Relaxed structures from a DFT study of AlCl2 adsorbed on Al-terminated Ni2Al3(10-11)

They can include metastable forms and reference structures, such as a clean host or a free molecule. Learned potentials proposed many of the starting structures, and made any amorphous part.

A slab (Al61Cl2Ni30), relaxed in rev-vdW-DF2 with the first 50 atoms held:
93
Lattice="11.7163 0 0 -5.5533 10.3166 0 0 0 25" pbc="T T F"
Al 5.361 1.13 6
Al 1.908 3.193 6
Al -1.546 5.256 6
Al 6.716 7.32 6
Al 3.262 9.383 6
Al 2.685 0.572 6.107
Al 8.154 1.882 6.054
Al -0.769 2.635 6.107
Al 4.7 3.946 6.054
Al 7.493 4.698 6.107
Al 1.246 6.009 6.054
Al 4.039 6.762 6.107
Al -2.208 8.072 6.054
Al 0.585 8.825 6.107
Al 6.055 10.136 6.054
Ni 9.837 0.777 7.418
Ni 6.383 2.841 7.418
Ni 2.929 4.904 7.418
Ni -0.524 6.967 7.418
Ni -3.978 9.031 7.418
Ni 7.162 0.221 7.528
Ni 3.708 2.284 7.528
Ni 0.254 4.348 7.528
Ni -3.2 6.411 7.528
Ni 5.063 8.474 7.528
Al 2.598 0.427 8.839
Al -0.856 2.49 8.839
Al 7.407 4.553 8.839
Al 3.953 6.617 8.839
Al 0.499 8.68 8.839
Al 5.391 1.179 8.892
Al 8.184 1.932 8.946
Al 1.937 3.243 8.892
Al 4.73 3.995 8.946
Al -1.517 5.306 8.892
Al 1.276 6.059 8.946
Al 6.746 7.369 8.892
Al -2.178 8.122 8.946
Al 3.292 9.433 8.892
Al 6.085 10.185 8.946
Ni 7.074 0.074 10.257
Ni 3.62 2.138 10.257
Ni 0.166 4.201 10.257
Ni -3.287 6.264 10.257
Ni 4.975 8.328 10.257
Ni 0.945 1.582 10.366
Ni 9.207 3.645 10.366
Ni 5.753 5.708 10.366
Ni 2.299 7.771 10.366
Ni -1.155 9.835 10.366
Al 4.664 3.853 11.641
Al 1.191 5.923 11.639
Al -2.257 7.983 11.639
Al 5.991 10.059 11.641
Al 2.605 0.44 11.699
Al 8.095 1.783 11.668
Al -0.841 2.505 11.706
Al 7.413 4.574 11.705
Al 3.961 6.628 11.699
Al 0.524 8.723 11.737
Al 5.404 1.214 11.806
Al 1.968 3.283 11.767
Al -1.498 5.337 11.765
Al 6.766 7.415 11.767
Al 3.317 9.461 11.806
Ni 0.857 1.396 13.191
Ni 9.106 3.475 13.168
Ni 5.631 5.543 13.19
Ni -0.495 7.016 13.245
Ni 2.181 7.588 13.168
Ni -1.26 9.644 13.168
Ni 9.874 0.88 13.256
Ni 6.456 2.922 13.256
Ni 2.993 4.98 13.271
Ni -3.941 9.123 13.271
Al 2.763 0.641 14.446
Al 4.561 3.644 14.407
Al 1.093 5.734 14.418
Al 4.064 6.864 14.446
Al -2.377 7.807 14.418
Al 5.854 9.869 14.407
Al -0.722 2.687 14.459
Al 1.91 3.169 14.464
Al 7.516 4.764 14.459
Al -1.565 5.226 14.474
Al 6.694 7.31 14.464
Al 0.536 8.741 14.536
Al 5.413 1.068 14.553
Al 8.097 1.788 14.58
Al 3.182 9.4 14.553
Al 1.457 10.29 16.466
Cl 8.2 1.96 16.933
Cl 1.011 9.552 18.421

A slab (Al61Cl2Ni30), relaxed in rev-vdW-DF2 with the first 50 atoms held:
93
Lattice="11.7163 0 0 -5.5533 10.3166 0 0 0 25" pbc="T T F"
Al 5.361 1.13 6
Al 1.908 3.193 6
Al -1.546 5.256 6
Al 6.716 7.32 6
Al 3.262 9.383 6
Al 2.685 0.572 6.107
Al 8.154 1.882 6.054
Al -0.769 2.635 6.107
Al 4.7 3.946 6.054
Al 7.493 4.698 6.107
Al 1.246 6.009 6.054
Al 4.039 6.762 6.107
Al -2.208 8.072 6.054
Al 0.585 8.825 6.107
Al 6.055 10.136 6.054
Ni 9.837 0.777 7.418
Ni 6.383 2.841 7.418
Ni 2.929 4.904 7.418
Ni -0.524 6.967 7.418
Ni -3.978 9.031 7.418
Ni 7.162 0.221 7.528
Ni 3.708 2.284 7.528
Ni 0.254 4.348 7.528
Ni -3.2 6.411 7.528
Ni 5.063 8.474 7.528
Al 2.598 0.427 8.839
Al -0.856 2.49 8.839
Al 7.407 4.553 8.839
Al 3.953 6.617 8.839
Al 0.499 8.68 8.839
Al 5.391 1.179 8.892
Al 8.184 1.932 8.946
Al 1.937 3.243 8.892
Al 4.73 3.995 8.946
Al -1.517 5.306 8.892
Al 1.276 6.059 8.946
Al 6.746 7.369 8.892
Al -2.178 8.122 8.946
Al 3.292 9.433 8.892
Al 6.085 10.185 8.946
Ni 7.074 0.074 10.257
Ni 3.62 2.138 10.257
Ni 0.166 4.201 10.257
Ni -3.287 6.264 10.257
Ni 4.975 8.328 10.257
Ni 0.945 1.582 10.366
Ni 9.207 3.645 10.366
Ni 5.753 5.708 10.366
Ni 2.299 7.771 10.366
Ni -1.155 9.835 10.366
Al 8.106 1.798 11.641
Al 4.637 3.874 11.644
Al 6.024 10.052 11.648
Al 2.61 0.456 11.725
Al 5.411 1.232 11.748
Al -0.837 2.512 11.712
Al 7.425 4.592 11.721
Al -1.478 5.353 11.73
Al 1.185 5.924 11.682
Al 3.954 6.635 11.715
Al -2.261 7.957 11.711
Al 0.531 8.72 11.737
Al 1.963 3.285 11.775
Al 6.761 7.417 11.771
Al 3.33 9.474 11.763
Ni -1.25 9.678 13.121
Ni 0.832 1.394 13.222
Ni 6.422 2.934 13.248
Ni 9.087 3.463 13.185
Ni 5.641 5.526 13.187
Ni -0.469 7.058 13.204
Ni 2.194 7.598 13.214
Ni 9.916 0.869 13.269
Ni 2.939 5.02 13.318
Ni -3.875 9.084 13.306
Al 5.351 1.114 14.429
Al 7.99 1.611 14.411
Al 4.519 3.682 14.413
Al -1.637 5.342 14.383
Al 5.904 9.802 14.409
Al 2.732 0.625 14.491
Al -0.735 2.774 14.455
Al 1.862 3.206 14.467
Al 7.497 4.697 14.503
Al 4.128 6.866 14.452
Al 6.848 7.238 14.459
Al 3.246 9.386 14.454
Al 1.079 5.864 14.62
Al 0.592 8.879 14.562
Al -2.167 8.024 14.764
Al -0.493 8.115 16.82
Cl 0.909 6.184 16.961
Cl -0.595 8.785 18.838

A slab (Al61Cl2Ni30), relaxed in rev-vdW-DF2 with the first 50 atoms held:
93
Lattice="11.7163 0 0 -5.5533 10.3166 0 0 0 25" pbc="T T F"
Al 5.361 1.13 6
Al 1.908 3.193 6
Al -1.546 5.256 6
Al 6.716 7.32 6
Al 3.262 9.383 6
Al 2.685 0.572 6.107
Al 8.154 1.882 6.054
Al -0.769 2.635 6.107
Al 4.7 3.946 6.054
Al 7.493 4.698 6.107
Al 1.246 6.009 6.054
Al 4.039 6.762 6.107
Al -2.208 8.072 6.054
Al 0.585 8.825 6.107
Al 6.055 10.136 6.054
Ni 9.837 0.777 7.418
Ni 6.383 2.841 7.418
Ni 2.929 4.904 7.418
Ni -0.524 6.967 7.418
Ni -3.978 9.031 7.418
Ni 7.162 0.221 7.528
Ni 3.708 2.284 7.528
Ni 0.254 4.348 7.528
Ni -3.2 6.411 7.528
Ni 5.063 8.474 7.528
Al 2.598 0.427 8.839
Al -0.856 2.49 8.839
Al 7.407 4.553 8.839
Al 3.953 6.617 8.839
Al 0.499 8.68 8.839
Al 5.391 1.179 8.892
Al 8.184 1.932 8.946
Al 1.937 3.243 8.892
Al 4.73 3.995 8.946
Al -1.517 5.306 8.892
Al 1.276 6.059 8.946
Al 6.746 7.369 8.892
Al -2.178 8.122 8.946
Al 3.292 9.433 8.892
Al 6.085 10.185 8.946
Ni 7.074 0.074 10.257
Ni 3.62 2.138 10.257
Ni 0.166 4.201 10.257
Ni -3.287 6.264 10.257
Ni 4.975 8.328 10.257
Ni 0.945 1.582 10.366
Ni 9.207 3.645 10.366
Ni 5.753 5.708 10.366
Ni 2.299 7.771 10.366
Ni -1.155 9.835 10.366
Al 8.121 1.794 11.636
Al 4.645 3.865 11.639
Al 1.204 5.916 11.649
Al -2.264 8.003 11.642
Al 2.612 0.446 11.71
Al 7.42 4.572 11.698
Al 3.971 6.647 11.729
Al 0.507 8.696 11.702
Al 5.993 10.031 11.67
Al 5.425 1.221 11.766
Al -0.836 2.542 11.754
Al 1.959 3.264 11.814
Al -1.5 5.366 11.758
Al 6.781 7.405 11.758
Al 3.303 9.471 11.762
Ni 0.823 1.404 13.125
Ni 6.46 2.928 13.249
Ni 9.081 3.468 13.184
Ni 5.652 5.527 13.182
Ni 2.187 7.574 13.211
Ni -1.264 9.654 13.215
Ni 9.908 0.821 13.26
Ni 2.983 4.974 13.273
Ni -0.472 7.077 13.252
Ni -3.951 9.124 13.273
Al 7.997 1.566 14.398
Al 4.562 3.676 14.406
Al 7.552 4.812 14.442
Al -1.52 5.224 14.45
Al 1.071 5.715 14.425
Al 6.628 7.357 14.441
Al -2.408 7.766 14.397
Al 0.664 8.931 14.444
Al 3.35 9.312 14.445
Al 2.694 0.652 14.459
Al 5.333 1.139 14.459
Al 4.048 6.754 14.509
Al -0.85 2.624 14.581
Al 1.899 3.148 14.579
Al 5.997 10.016 14.625
Al 0.544 2.352 16.717
Cl 0.264 0.017 16.942
Cl 0.667 3.091 18.71

A slab (Al61Cl2Ni30), relaxed in rev-vdW-DF2 with the first 50 atoms held:
93
Lattice="11.7163 0 0 -5.5533 10.3166 0 0 0 25" pbc="T T F"
Al 5.361 1.13 6
Al 1.908 3.193 6
Al -1.546 5.256 6
Al 6.716 7.32 6
Al 3.262 9.383 6
Al 2.685 0.572 6.107
Al 8.154 1.882 6.054
Al -0.769 2.635 6.107
Al 4.7 3.946 6.054
Al 7.493 4.698 6.107
Al 1.246 6.009 6.054
Al 4.039 6.762 6.107
Al -2.208 8.072 6.054
Al 0.585 8.825 6.107
Al 6.055 10.136 6.054
Ni 9.837 0.777 7.418
Ni 6.383 2.841 7.418
Ni 2.929 4.904 7.418
Ni -0.524 6.967 7.418
Ni -3.978 9.031 7.418
Ni 7.162 0.221 7.528
Ni 3.708 2.284 7.528
Ni 0.254 4.348 7.528
Ni -3.2 6.411 7.528
Ni 5.063 8.474 7.528
Al 2.598 0.427 8.839
Al -0.856 2.49 8.839
Al 7.407 4.553 8.839
Al 3.953 6.617 8.839
Al 0.499 8.68 8.839
Al 5.391 1.179 8.892
Al 8.184 1.932 8.946
Al 1.937 3.243 8.892
Al 4.73 3.995 8.946
Al -1.517 5.306 8.892
Al 1.276 6.059 8.946
Al 6.746 7.369 8.892
Al -2.178 8.122 8.946
Al 3.292 9.433 8.892
Al 6.085 10.185 8.946
Ni 7.074 0.074 10.257
Ni 3.62 2.138 10.257
Ni 0.166 4.201 10.257
Ni -3.287 6.264 10.257
Ni 4.975 8.328 10.257
Ni 0.945 1.582 10.366
Ni 9.207 3.645 10.366
Ni 5.753 5.708 10.366
Ni 2.299 7.771 10.366
Ni -1.155 9.835 10.366
Al 8.118 1.79 11.641
Al 4.645 3.859 11.639
Al 1.197 5.919 11.639
Al -2.272 7.996 11.641
Al 2.614 0.442 11.705
Al -0.85 2.51 11.705
Al 7.415 4.565 11.699
Al 3.978 6.66 11.737
Al 0.505 8.693 11.699
Al 5.996 10.036 11.668
Al 5.422 1.219 11.767
Al 1.956 3.274 11.765
Al -1.496 5.352 11.767
Al 6.77 7.397 11.806
Al 3.304 9.468 11.806
Ni 0.844 1.412 13.168
Ni 9.085 3.48 13.191
Ni 2.959 4.953 13.245
Ni 5.635 5.525 13.167
Ni 2.194 7.58 13.168
Ni -1.242 9.649 13.191
Ni 9.911 0.858 13.256
Ni 6.447 2.917 13.271
Ni -0.487 7.059 13.271
Ni -3.941 9.133 13.256
Al 8.015 1.579 14.407
Al 4.547 3.67 14.418
Al 7.517 4.799 14.446
Al 1.077 5.743 14.417
Al -2.407 7.807 14.408
Al 0.664 8.895 14.446
Al 2.732 0.623 14.459
Al 5.364 1.105 14.464
Al -0.746 2.701 14.459
Al 1.889 3.162 14.474
Al -1.569 5.247 14.463
Al 3.99 6.679 14.536
Al 6.639 7.336 14.553
Al 3.316 9.32 14.553
Al 6 10.042 14.581
Al 4.92 8.223 16.467
Cl 6.102 10.216 16.933
Cl 4.486 7.486 18.425

A slab (Al61Cl2Ni30), relaxed in rev-vdW-DF2 with the first 50 atoms held:
93
Lattice="11.7163 0 0 -5.5533 10.3166 0 0 0 25" pbc="T T F"
Al 5.361 1.13 6
Al 1.908 3.193 6
Al -1.546 5.256 6
Al 6.716 7.32 6
Al 3.262 9.383 6
Al 2.685 0.572 6.107
Al 8.154 1.882 6.054
Al -0.769 2.635 6.107
Al 4.7 3.946 6.054
Al 7.493 4.698 6.107
Al 1.246 6.009 6.054
Al 4.039 6.762 6.107
Al -2.208 8.072 6.054
Al 0.585 8.825 6.107
Al 6.055 10.136 6.054
Ni 9.837 0.777 7.418
Ni 6.383 2.841 7.418
Ni 2.929 4.904 7.418
Ni -0.524 6.967 7.418
Ni -3.978 9.031 7.418
Ni 7.162 0.221 7.528
Ni 3.708 2.284 7.528
Ni 0.254 4.348 7.528
Ni -3.2 6.411 7.528
Ni 5.063 8.474 7.528
Al 2.598 0.427 8.839
Al -0.856 2.49 8.839
Al 7.407 4.553 8.839
Al 3.953 6.617 8.839
Al 0.499 8.68 8.839
Al 5.391 1.179 8.892
Al 8.184 1.932 8.946
Al 1.937 3.243 8.892
Al 4.73 3.995 8.946
Al -1.517 5.306 8.892
Al 1.276 6.059 8.946
Al 6.746 7.369 8.892
Al -2.178 8.122 8.946
Al 3.292 9.433 8.892
Al 6.085 10.185 8.946
Ni 7.074 0.074 10.257
Ni 3.62 2.138 10.257
Ni 0.166 4.201 10.257
Ni -3.287 6.264 10.257
Ni 4.975 8.328 10.257
Ni 0.945 1.582 10.366
Ni 9.207 3.645 10.366
Ni 5.753 5.708 10.366
Ni 2.299 7.771 10.366
Ni -1.155 9.835 10.366
Al 8.109 1.807 11.629
Al 4.64 3.86 11.649
Al 6.008 10.042 11.649
Al 2.63 0.46 11.727
Al -0.85 2.512 11.701
Al 1.961 3.287 11.747
Al 7.423 4.569 11.701
Al 1.184 5.934 11.675
Al 3.967 6.661 11.727
Al 6.773 7.411 11.747
Al -2.243 7.982 11.675
Al 5.417 1.228 11.756
Al -1.488 5.354 11.777
Al 0.506 8.692 11.765
Al 3.322 9.479 11.756
Ni 0.851 1.411 13.143
Ni 5.647 5.545 13.143
Ni 9.077 3.427 13.219
Ni 2.969 4.966 13.244
Ni 2.199 7.58 13.202
Ni -3.942 9.094 13.244
Ni -1.276 9.655 13.202
Ni 9.914 0.877 13.267
Ni 6.435 2.955 13.268
Ni -0.461 7.073 13.474
Al 7.892 1.443 14.339
Al 5.189 1.238 14.436
Al -0.661 2.751 14.434
Al 2.001 3.091 14.432
Al 7.544 4.849 14.434
Al -1.575 5.208 14.442
Al 6.582 7.354 14.432
Al 3.439 9.282 14.436
Al 2.657 0.534 14.514
Al 4.596 3.803 14.459
Al 1.121 5.619 14.518
Al 4.019 6.719 14.514
Al -2.492 7.777 14.517
Al 0.811 9.203 14.458
Al 5.978 9.977 14.459
Al -0.115 7.654 16.105
Cl 1.074 5.973 17.025
Cl -2.159 7.903 17.025
